First-principles data

the reaction CH2CC* → CH2* + C2* on Mo(111) / harmonic transition-state theory on optB88-vdW//rev-vdW-DF2 (remark: the same calculation in rev-vdW-DF2 missed its lab check on barriers) / 200 °C forward rate constant, log10(k/s⁻¹): 4.1 / 300 °C forward rate constant, log10(k/s⁻¹): 5.7 / 400 °C forward rate constant, log10(k/s⁻¹): 6.8 / log10 of the reverse rate constant in s⁻¹ at 300 °C, per site at unit coverages: 4.1
CH3O* → CH3* + O* on Ru(0001) / harmonic transition-state theory on optB88-vdW//rev-vdW-DF2 (remark: the same calculation in rev-vdW-DF2 missed its lab check on barriers) / 200 °C forward rate constant, log10(k/s⁻¹): 0.4 / 300 °C forward rate constant, log10(k/s⁻¹): 2.6 / 400 °C forward rate constant, log10(k/s⁻¹): 4.2 / log10 of the reverse rate constant in s⁻¹ at 300 °C, per site at unit coverages: -5.7
reaction TiCl4* → TiCl3* + Cl* on Si-terminated C54-TiSi2(111) precovered with 5.9 Cl per nm², A = 1.36 nm² / harmonic transition-state theory on optB88-vdW//rev-vdW-DF2 (remark: the same calculation in rev-vdW-DF2 missed its lab check on clean surfaces' barriers; the surface itself rearranges; the layer rearranges into a higher form than its reference, and a lower one may exist; may be too fast, as any rise to the separated fragments isn't counted) / 200 °C forward rate constant, log10(k/s⁻¹): 6.6 / 300 °C forward rate constant, log10(k/s⁻¹): 7.7 / 400 °C forward rate constant, log10(k/s⁻¹): 8.5
formation of C* and H* from surface-bound CH on the (111) facet of Rh with preadsorbed I at an areal density of 6.0 nm⁻², A = 1.01 nm² / harmonic transition-state theory on RPBE//rev-vdW-DF2 / 200 °C forward rate constant, log10(k/s⁻¹): -0.7 / 300 °C forward rate constant, log10(k/s⁻¹): 1.8 / 400 °C forward rate constant, log10(k/s⁻¹): 3.5 / log10 of the reverse rate constant in s⁻¹ at 300 °C, per site at unit coverages: 7.6
reaction Al(Me-amd)(CH3)* → Al(Me-amd)* + CH3* on Al-terminated RuAl(100), Me-amd: N,N'-dimethylacetamidinate / harmonic transition-state theory on optB88-vdW//rev-vdW-DF2 (remark: the same calculation in rev-vdW-DF2 missed its lab check on barriers) / 200 °C forward rate constant, log10(k/s⁻¹): -0.2 / 300 °C forward rate constant, log10(k/s⁻¹): 2.3 / 400 °C forward rate constant, log10(k/s⁻¹): 3.9 / log10 of the reverse rate constant in s⁻¹ at 300 °C, per site at unit coverages: 4.8
Co(0001): cyclo[CH2CH2CH2CH2CH2CH]* → cyclo[CH2CH2CH2CH2CHCH]* + H* / harmonic transition-state theory on r2SCAN+rVV10//rev-vdW-DF2 (remark: the same calculation in rev-vdW-DF2 missed its lab check on barriers) / 200 °C forward rate constant, log10(k/s⁻¹): 11.2 / 300 °C forward rate constant, log10(k/s⁻¹): 11.5 / 400 °C forward rate constant, log10(k/s⁻¹): 11.8 / log10 of the reverse rate constant in s⁻¹ at 300 °C, per site at unit coverages: 6.4
loss of one F atom from adsorbed Ti(NH)F2 to the N/Ti-terminated TiN(100) surface, leaving Ti(NH)F* and F* / harmonic transition-state theory on optB88-vdW//rev-vdW-DF2 (remark: the same calculation in rev-vdW-DF2 missed its lab check on barriers) / 200 °C forward rate constant, log10(k/s⁻¹): -5.9 / 300 °C forward rate constant, log10(k/s⁻¹): -2.6 / 400 °C forward rate constant, log10(k/s⁻¹): -0.4 / log10 of the reverse rate constant in s⁻¹ at 300 °C, per site at unit coverages: 4.7
the reaction Ir(hfac)(CO)2* → Ir(hfac)(CO)* + CO* on Ir(111), hfac: hexafluoroacetylacetonate / harmonic transition-state theory on rev-vdW-DF2 (remark: this method missed its lab check on barriers) / 200 °C forward rate constant, log10(k/s⁻¹): 9.6 / 300 °C forward rate constant, log10(k/s⁻¹): 10.3 / 400 °C forward rate constant, log10(k/s⁻¹): 10.7 / log10 of the reverse rate constant in s⁻¹ at 300 °C, per site at unit coverages: 8.2 / log10 of the reaction probability per gas-surface collision at 300 °C: 0.0
SiClN(CH3)2(ads) → N(CH3)2(ads) + SiCl(ads) on Si-terminated t-MoSi2(112) / harmonic transition-state theory on RPBE//rev-vdW-DF2 / 200 °C forward rate constant, log10(k/s⁻¹): 12.1 / 300 °C forward rate constant, log10(k/s⁻¹): 12.3 / 400 °C forward rate constant, log10(k/s⁻¹): 12.4
reaction Ti(C6H6)2* → Ti(cyclo[CCHCHCHCHCH])(C6H6)* + H* on Al-terminated Al3Ti(110) / harmonic transition-state theory on optB88-vdW//rev-vdW-DF2 (remark: the same calculation in rev-vdW-DF2 missed its lab check on barriers; the barrier may be too low, as DFT didn't follow the whole path) / 200 °C forward rate constant, log10(k/s⁻¹): 6.1 / 300 °C forward rate constant, log10(k/s⁻¹): 7.2 / 400 °C forward rate constant, log10(k/s⁻¹): 7.9 / log10 of the reverse rate constant in s⁻¹ at 300 °C, per site at unit coverages: 3.0 / log10 of the reaction probability per gas-surface collision at 300 °C: -2.6
reaction of adsorbed MoO2(NH)Br2 with adsorbed H to produce adsorbed MoO2(NH)Br and HBr on the Mo/N-terminated (001) surface of β-Mo2N / harmonic transition-state theory on RPBE//rev-vdW-DF2 (remark: close to its periodic image, so may depend on the cell's size; only an estimate, as no saddle converged) / log10 of the forward rate constant in site⁻¹ s⁻¹ at 200 °C and unit coverages: -6.9 / log10 of the forward rate constant in site⁻¹ s⁻¹ at 300 °C and unit coverages: -3.2 / log10 of the forward rate constant in site⁻¹ s⁻¹ at 400 °C and unit coverages: -0.6
splitting of chemisorbed SiClF2 into adsorbed SiF2 and a chlorine adatom on Si-terminated CoSi2(111) / harmonic transition-state theory on r2SCAN+rVV10//rev-vdW-DF2 (remark: the same calculation in rev-vdW-DF2 missed its lab check on barriers) / 200 °C forward rate constant, log10(k/s⁻¹): 8.7 / 300 °C forward rate constant, log10(k/s⁻¹): 9.4 / 400 °C forward rate constant, log10(k/s⁻¹): 9.9 / log10 of the reverse rate constant in s⁻¹ at 300 °C, per site at unit coverages: 10.3